DFT results

KScSn2O6 [P4/mmm]; r2SCAN meta-GGA; average electron effective mass 0.29 m0